When an extra Ir atom in amorphous MgAl2O4 (charge -1, Fermi level at mid-gap, mean over cells' lowest sites) is calculated with DD-PBE0 on r2SCAN geometries (remark: not checked against measurements; a learned potential made the glass), the E$_{sol}$ vs. isolated Ir atom is -0.76 eV.

When vacancy-assisted calcium migration in tantalum diboride [P6/mmm] (Ta-site substitutional–vacancy pair, vacancy also on the Ta site) is calculated with RPBE on r2SCAN geometries (remark: not checked against measurements), the vacancy–solute binding energy, positive for attraction is 0.00 eV.

When Fe on Ga's site in beta-Ga2O3 [C2/m] (octahedral Ga site, charge +1, 2 unpaired electrons, no free-carrier scattering, 1e20 defects/cm³, averaged over directions) is calculated with PBEsol (partly with r2SCAN force constants) + T-matrix and Boltzmann transport (remark: the same calculation in r2SCAN missed its lab check on dopants that give free carriers; the defect's scattering is probably a little low; leaves out scattering by the defect's spin or reorientation; the change in the bonds probably reaches beyond the atoms calculated; sensitive to a small gap between the defect's levels), the κ$_L$ at 200 K is 26.1 W m-1 K-1, the κ$_L$ at 400 K is 11.7 W m-1 K-1 and the κ$_L$ at 600 K is 7.63 W m-1 K-1.

We ran LC-ωPBE-D3(BJ)/SMD//B3LYP-D4 on Si-Cl bond cleavage in Si(SiH$_3$)$_3$-Cl (cluster model of halogen-etched Si) by aqueous OH⁻ (plus 4 explicit H2O, etchant conc. 1 M, proceeding associatively) (remark: this method missed its lab check; in ωB97M-V/SMD it lies below a neighboring minimum, so is no barrier from that side) and found that its G$_{rel}$ of the second TS (Si–Cl bond rupture with 2 H transfers, 25 °C, isolated reactants = 0) is 12.0 kJ mol⁻¹.

We ran HSE on a Hg$_{In}$ center in cubic indium(III) oxide (charge 0, spin 1/2, on the In site with 6 O at a mean 2.19 Å, about C2 symmetry, nucleus: In with 6 O at 2.13 to 2.23 Å, 2.21 Å from the atom with the most spin, mean of 2 alike) (remark: the isotropic part lacks core polarization) and found that its isotropic hyperfine coupling constant a$_{iso}$ for ¹¹⁵In is -40.7 MHz and its ¹¹⁵In anisotropic HF coupling A$_{aniso}$ (A∥ = A$_{iso}$ + 2A_aniso) is 1.13 MHz.

When an ordered monolayer of the thiol C18H38S (R-SH → RS* + ½ H2, R = octadecyl) on bare WC(0001), ending in W (molecules packed at 4.55 per nm², 1 to a cell) is calculated with rev-vdW-DF2 (remark: this kind of calculation missed its lab check; such changes were mostly too negative), the coating-induced work function change is -2.27 eV.

We ran rev-vdW-DF2 on r2SCAN+rVV10 geometries on the reaction Si-O + NH3 → Si-NH2 + H-O of one molecule with one Si-O bond in SiO$_2$ (amorphous, low density) (a single typical 1.61 Å bond between the attacked Si (bound to 4 O) and the leaving O (bound to 2 Si, bond angle 146°)) (remark: barely checked against measurements; the glass is a bond-switching model; probably about 0.2 eV too low, to judge by coupled cluster on molecules) and found that its saddle-point energy (isolated molecule + pristine glass taken as zero) is 1.58 eV.

When the P$_{N}$–Mg$_{Ga}$ center in α-gallium(III) nitride (charge 0, spin 1/2, about C3v symmetry, nucleus: P with 3 Ga at 2.23 Å and 1 Mg at 2.49 Å, part of the defect and with the most spin) is calculated with DD-PBE0 on HSE06 geometries (remark: the isotropic part lacks core polarization), the A$_{iso}$(³¹P) is 141 MHz and the axial hyperfine parameter b of phosphorus-31 (with A∥ = a + 2b) is 208 MHz.

We ran r²SCAN on an O atom (bonded to 3 In and 1 Zn; 2.64 Å from the defect) at an O vacancy holding one H (charge +1; as H on metal; the missing O was bonded to 3 In and 1 Zn; nearest metals In at 2.1 Å, In at 2.2 Å, Zn at 2.2 Å, In at 2.4 Å and Ga at 2.9 Å) in In-Ga-Zn oxide (amorphous, 3:1:1 metal atomic ratio) (remark: not checked against measurements; a learned potential made the glass; without the cell's charged background, about 0.2 eV higher per unit of positive charge; with the core hole its sign may differ) and found that its initial-state O 1s core-level shift (CLS) from the mean O binding energy in the defect-free film is 0.74 eV and its ΔE$_B$(O 1s, initial state) with respect to the same site in the defect-free cell is 0.59 eV.

We ran r²SCAN on an O atom (bonded to 2 In and 2 Zn; 3.08 Å from the defect) at interstitial H (charge -1; as H on metal; nearest metals Zn at 1.6 Å, In at 2.2 Å, Zn at 2.4 Å, Zn at 3.1 Å and In at 3.3 Å) in amorphous indium zinc oxide with an atomic In:Zn ratio of 1:2 (remark: not checked against measurements; a learned potential made the glass; usually not the lowest form at this charge; without the cell's charged background, about 0.2 eV higher per unit of positive charge; with the core hole its sign may differ) and found that its initial-state O 1s core-level shift (CLS) from the mean O binding energy in the defect-free film is 0.12 eV and its ΔE$_B$(O 1s, initial state) with respect to the same site in the defect-free cell is -0.03 eV.

We ran PBEsol + harmonic transition-state theory on rescaled r2SCAN geometries and vibrations on diffusion of interstitial chlorine in molybdenum disilicide [I4/mmm] (Cl replacing and ejecting Si, fast direction in (001)) (remark: not checked against measurements; one saddle of the network is mostly a move of host atoms, with an assumed prefactor; most of the impurity would be trapped at vacancies, so a measured diffusivity would be lower) and found that its log10 of the diffusion coefficient in m²/s at 100 °C is -26.4, its log10 of the diffusion coefficient in m²/s at 400 °C is -17.4, its log10 of the diffusion coefficient in m²/s at 800 °C is -13.1, its activation energy for diffusion from the Arrhenius slope at 400 °C is 1.51 eV and its log10 of the diffusion pre-exponential factor D$_0$ (m²/s) at 400 °C is -6.1.

We ran HSE on the N$_{O}$–Cl$_{O}$ center in monoclinic zirconium dioxide (charge +1, spin 1/2, on the O site with 3 Zr at a mean 2.09 Å and the O site with 3 Zr at a mean 2.09 Å, about C1 symmetry, nucleus: O with 3 Zr at 2.04 to 2.22 Å, 2.77 Å from the atom with the most spin) (remark: this charge is never the stable one) and found that its a$_{iso}$(¹⁷O) is -10.2 MHz, its ¹⁷O anisotropic HFCC A$_{aniso}$ (A∥ = A$_{iso}$ + 2A_aniso) is -5.24 MHz, its e²qQ/h for ¹⁷O is -0.82 MHz, its EFG asymmetry (V$_{xx}$ − V$_{yy}$)/V$_{zz}$ is 0.86, its spin density integrated over the atom's Voronoi cell is 0.031 electrons and its integrated s spin density inside the atomic PAW sphere is 0.001 electrons.

We ran r2SCAN-D4/SMD//B3LYP-D4 with no outer waters on the aqueous conversion of [MoO(C3H2O4)(H2O)3] (distorted octahedral, singlet, ligand bound by 2 carboxyl O) to [MoO(C3H2O4)(H2O)2] (square pyramidal, singlet, ligand bound by 2 carboxyl O) (balanced by liquid water; ligand, in any protonation state: malonate) (remark: not checked against measurements) and found that its standard-state Gibbs free energy change (25 °C) is 5.4 kJ mol⁻¹.

We ran r2SCAN+rVV10//rev-vdW-DF2 on AlI$_3$* dissociation to AlI$_2$* and I* on the Al/Ni-terminated NiAl(110) surface at a preadsorbed CH$_2$CHCH$_2$ coverage of 3.2 nm⁻² (in-plane cell area 0.94 nm²) (remark: the same calculation in rev-vdW-DF2 missed its lab check on clean surfaces' barriers; the surface itself rearranges) and found that its E$_{TS}$ − E(gas-phase reactant) is -1.66 eV.

We ran HSE06 on r2SCAN geometries on an In atom (bonded to 5 O; 3.42 Å from the defect) at an O vacancy holding one H (charge +1; as H on metal; the missing O was bonded to 1 Ga and 3 Zn; nearest metals Zn at 2.0 Å, Zn at 2.2 Å, Ga at 2.3 Å, Zn at 2.7 Å and Zn at 3.3 Å) in amorphous In-Ga-Zn oxide (In:Ga:Zn = 2:1:2) (remark: such values missed their lab check, which had only other elements; a learned potential made the glass) and found that its C_Q(¹¹⁵In) is 169 MHz.

We ran DD-PBE0 on HSE06 geometries on the V$_{O}$–Zr$_{Y}$ center in cubic yttria [Ia-3] (charge 0, spin 1/2, on the Y site with 6 O at a mean 2.28 Å, about C1 symmetry, nucleus: O with 1 Zr at 2.09 Å and 3 Y at 2.28 to 2.34 Å, 2.09 Å from the atom with the most spin) and found that its a$_{iso}$(¹⁷O) is -3.17 MHz, its ¹⁷O anisotropic HFCC A$_{aniso}$ (A∥ = A$_{iso}$ + 2A_aniso) is -4.12 MHz, its e²qQ/h for ¹⁷O is -0.72 MHz and its spin density integrated over the atom's Voronoi cell is 0.049 electrons.